Task: estimate the RPBE//rev-vdW-DF2 result for the reaction 2 Ta(CH3O)5(g) + 11 [Al(CH3)2Cl]2(g) → Ta2Al(s) + 10 Al(CH3O)(CH3)2(g) + 11 Al(CH3)Cl2(g) + 13 CH3(g) (remark: this method missed its lab check, putting depositions too far uphill).
Answer: electronic reaction energy 32.43 eV, reaction free energy with each gas at 1 bar (200 °C) 13.87 eV, reaction free energy with each gas at 1 bar (300 °C) 10.43 eV and reaction free energy with each gas at 1 bar (400 °C) 7.02 eV

Task: estimate the ωB97M-V//r²SCAN+rVV10 result for H2 adsorbed on amorphous Al2O3 with 7.2 OH per nm², carrying the product of Mo(cht)(CO)3 → Mo(cht)(CO)2* + CO (1.11 nm² cell) (remark: not checked against measurements; one patch of a glass that a learned potential made; the slab has a lower form).
Answer: molecular adsorption energy (negative if bound) -0.16 eV

Task: estimate the r²SCAN+rVV10 result for the reaction C3H7Cl2Si* + H* → C3H8 + Cl2Si* at a full inhibitor layer of trichloro(propyl)silane (bound by Si(nPr)Cl3 + H* → SiC3H7Cl2* + HCl; 2.6 per nm²) on a-Si₃N₄ with 4.3 NH₂/nm² and 4.3 NH/nm² (slab cell with a surface area of 1.16 nm²) (remark: one patch of a glass that a learned potential made; the slab has a lower form).
Answer: H-C distance at the transition state (a bond that the reaction forms) 1.26 Å, Si-C distance at the transition state (a bond that the reaction breaks) 2.22 Å, N-H distance at the transition state (a bond that the reaction breaks) 1.47 Å and lower bound on the transition state's imaginary frequency 954 cm-1

Q: What does RPBE give for interstitial-site C at the 22° asymmetric boundary joining (10 -9 -1 7) and (5 -11 6 7) grain surfaces in Ru (hcp) (number 20 of 101 candidate sites, most stable first, ranked by a machine-learned force field, solute areal density 0.84 nm⁻²) (remark: not checked against measurements)?
A: The segregation energy from its most stable site in bulk Ru (negative if bound) is -1.16 eV.

Task: estimate the r²SCAN+rVV10 result for the etch step (*O)2SiF2 + H2(g) → (*O)SiHF2 + *OH (H2 breaking the Si-O back bond; once the site has reacted with 1 HF) on a-SiO₂ surface with OH coverage of 4.1 nm⁻² (fourfold-coordinated Si, initially 1.57/1.58 Å from its F neighbors and 1.60/1.61 Å from its O neighbors, 1.61 Å bond dissociates, 1.45 nm² simulation cell) (remark: one patch of a glass that a learned potential made; one site of one small amorphous model; the surface is metastable, as it has a lower form; charges from the smooth valence density).
Answer: Bader charge of the reacting Si atom at the transition state 3.21 e and Bader charge of the reacting O atom at the transition state -1.54 e

Q: What does r²SCAN+rVV10 on rev-vdW-DF2 geometries give for an ordered monolayer of the thiol C2H6S (R-SH → RS* + ½ H2, R = ethyl) on bare (100)-oriented TiN surface (molecular coverage 4.48 nm⁻², 2 per periodic cell) (remark: not checked against measurements)?
A: The reaction energy per molecule (from the uncoated surface and the gas, negative if favourable) is -1.39 eV and the work function of the uncoated surface is 2.78 eV.

Task: estimate the RPBE on rescaled PBEsol geometries result for a (401) slab of Al (Fm-3m, #225) (unreconstructed (100) vicinal) (remark: not checked against measurements).
Answer: work function 4.16 eV
In experiments on Al (fcc, Fm-3m), the work function is 4.3 eV.

Q: What does LAK give for YB₆ (Pm-3m, #221) (r2SCAN-optimized geometry)?
A: The ballistic conductance per area (across the (001) plane) is 0.505 ×10¹⁵ S/m², the ballistic conductance per area (across the (110) plane) is 0.467 ×10¹⁵ S/m² and the ballistic conductance per area (across the (111) plane) is 0.476 ×10¹⁵ S/m².

Task: estimate the ωB97M-V//ωB97X-D3(BJ) result for gaseous GeCl2 (name: germanium dichloride).
Answer: change in the cation's energy on relaxing from the neutral's geometry -0.34 eV and change in the anion's energy on relaxing from the neutral's geometry -0.27 eV

Q: What does PBE0-D3(BJ)/SMD//B3LYP-D4 give for the aqueous cleavage of the B-O bond of B(OH)2-OPO(OH)2 (a cluster model of borophosphosilicate glass) by water (3 further explicit waters, in pure water, associative path) (remark: this method missed its lab check)?
A: The Gibbs energy barrier at 25 °C (largest rise from the reactants or any minimum reached first) is 30.1 kJ/mol and the log10 of the Eyring rate per bond in s⁻¹ (25 °C, in pure water) is 7.5.

Task: estimate the r²SCAN+rVV10//rev-vdW-DF2 result for the step with initial state cyclo[C(CH₂CH₃)(O)CCCHCHCH]* and final state CH₃CH₂C(O)CCCHCHCH* on Mo (321) (remark: not checked against measurements).
Answer: reaction energy (each species adsorbed separately) -0.31 eV

Task: estimate the HSE06 ΔSCF result for a Si atom (bonded to 1 O at 1.69 Å and 2 Ge at 2.46 to 2.47 Å; 0.0 Å from the defect's centre; at the Si0.75Ge0.25/SiO2 interface at the channel's lower face) at a Si dangling bond (backed by two Ge and one O) (charge -1; at the Si0.75Ge0.25/SiO2 interface at the channel's lower face) in a stack of HfO₂/SiO₂ on strained Si₀.₇₅Ge₀.₂₅(001) lattice-matched in plane to Si (remark: atoms' shifts narrowly missed their lab check; one small model of the interface; the alloy is an ordered stand-in; the frozen core made Si's shifts 12% too large in test molecules).
Answer: core-level Si 2p binding-energy shift (relative to the mean line inside the Si0.75Ge0.25 without the defect) -0.42 eV

Q: What does LAK on r²SCAN geometries give for a 3C-SiC crystal (F-43m) with 1.8×10²¹ bismuth atoms per cubic centimeter incorporated on 3.7% of its carbon sites (periodically repeated neutral dopants, lattice constants fixed at the undoped r2SCAN values, no SOC) (remark: not checked against measurements)?
A: The Fermi level above the conduction band edge (undoped host with as many electrons in rigid bands) is 0.694 eV and the density of states at the Fermi level (undoped host with as many electrons in rigid bands) is 4.4e+21 per eV per cm³.

Q: What does ωB97M-V/SMD//B3LYP-D4 give for the second transition state in the aqueous cleavage of the Si-N bond of SiF2-NH in the ring SiF2NH(SiH2NH)2 (a cluster model of silicon nitride) by acid hydrolysis with H3O⁺ (3 further explicit waters, etchant at 1 mol/L, associative path; at this point: H transfer)?
A: The Si-N Wiberg bond order (bond to the leaving group) is 0.71, the intrinsic atomic orbital charge on the central Si is 1.89 e and the intrinsic atomic orbital charge on the leaving N is -1.18 e.

Q: What does PBEsol on HSE06 geometries give for the Oᵢ defect in AlN (charge -1, spin 1/2, about Cs symmetry, nucleus: Al with 4 N at 1.91 to 1.96 Å and 1 O at 1.95 Å, 1.91 Å from the atom with the most spin, mean of 2 alike) (remark: this charge is never the stable one)?
A: The quadrupole coupling eQVzz/h of ²⁷Al is -5.52 MHz and the net spin on the atom (in its Voronoi cell) is 0.001 electrons.

Task: estimate the DFT-r2SCAN result for C diffusion along the Σ7 (321)[-111] symmetric tilt grain boundary in fcc Rh (remark: this method missed its lab check).
Answer: segregation energy from its most stable site in bulk Rh (negative if bound) -0.45 eV

Task: estimate the harmonic transition-state theory on optB88-vdW//rev-vdW-DF2 result for the reaction SiHCl2* → SiCl2* + H* on Ni-terminated δ-Ni2Si(100) (axes b < a < c) (remark: the same calculation in rev-vdW-DF2 missed its lab check on barriers).
Answer: log10 of the forward rate constant in s⁻¹ (200 °C) 10.9, log10 of the forward rate constant in s⁻¹ (300 °C) 11.3, log10 of the forward rate constant in s⁻¹ (400 °C) 11.7 and log10 of the backward rate constant in s⁻¹ (300 °C, per site at unit coverages) 12.5

Task: estimate the ωB97M-V/SMD//B3LYP-D4 result for the aqueous cleavage of the Si-N bond of Si(NH2)3-NHSiH3 (a cluster model of silicon nitride) by HCl (3 further explicit waters, etchant at 1 mol/L, its parts already together, associative path) (remark: this method missed its lab check).
Answer: Gibbs energy of the reactant complex relative to the separated reactants (25 °C) -33.4 kJ/mol, Gibbs energy of the first transition state relative to the separated reactants (Si-Cl forms, 25 °C) 31.2 kJ/mol, Gibbs energy of the intermediate relative to the separated reactants (adduct, 25 °C) 24.9 kJ/mol, Gibbs energy of the second transition state relative to the separated reactants (Si-N breaks, 25 °C) 31.6 kJ/mol and Gibbs energy of the product complex relative to the separated reactants (25 °C) -44.4 kJ/mol

Task: estimate the r²SCAN+rVV10//rev-vdW-DF2 result for the sublimation 1/2 Ti2(OiPr)4Cl4(s) → TiC6Cl2H14O2(g) (molecular crystal, space group P21/c, 2 formula units per primitive cell) (remark: the same calculation in rev-vdW-DF2 missed its lab check on differences between like compounds).
Answer: static sublimation energy (no vibrations) 119.9 kJ/mol and sublimation enthalpy at 298 K 114.7 kJ/mol

Q: What does PBEsol on r²SCAN+rVV10 geometries give for a shorted capacitor of wurtzite Al0.67Sc0.33N (0001) between Al(111) electrodes (8 cation planes thick, ordered alloy with zigzag chains of the rarer cation, fcc Al strained to fit the film, abrupt single-domain model, with 1/3 N added for each outermost cation at its top interface, at the bottom electrode) (remark: the same calculation in r2SCAN+rVV10 missed its lab check; an electrode reconstructed; includes any change in the interface's bonding)?
A: The change in the electron barrier on polarization switching (pointing away from the electrode minus toward it) is -0.23 eV.

Q: What does DFT-r2SCAN give for wurtzite-type GaN ((0001)-oriented film, +3% biaxial strain) (remark: not checked against measurements)?
A: The static permittivity perpendicular to c (at fixed strain) is 10.69 and the static permittivity along c (at fixed strain) is 10.96.

Q: What does a collision-limit estimate on ωB97M-V//PBE0-D3(BJ) give for the gas-phase reaction Mn(hfac)2 → Mn(hfac) + hfac (hfac: hexafluoroacetylacetonato) (remark: not checked against measurements)?
A: The log10 of an upper bound on the high-pressure rate constant in s⁻¹ (200 °C) is -31.4, the log10 of an upper bound on the high-pressure rate constant in s⁻¹ (300 °C) is -22.2 and the log10 of an upper bound on the high-pressure rate constant in s⁻¹ (400 °C) is -15.7.

Task: estimate the HSE06 (relaxed in HSE06) result for a peroxide O-O bond arising from self-trapping of holes (net charge +2) in low-density InGaZnO₄ glass (ρ = 4.75 g·cm⁻³) (within a few Å of a VBM O site, initial bond lengths: O–Zn 1.87 Å, O–In 2.08 and 2.10 Å) (remark: a learned potential made the glass; not checked against measurements, and a related check on crystals missed; one site in one model).
Answer: effective correlation energy U -0.91 eV

Q: What does r²SCAN+rVV10//rev-vdW-DF2 give for the reaction Mo(NH2)(CO)4* → Mo(NH2)(CO)3* + CO* on Mo/N-terminated β-Mo2N(001) (remark: the same calculation in rev-vdW-DF2 missed its lab check)?
A: The activation barrier from the adsorbed reactant is 0.14 eV.